First-principles data

HSE06 gives the (110) surface of Hf5Rh4Cu in P4/mmm (4.6 Å film) a work function of 3.91 eV.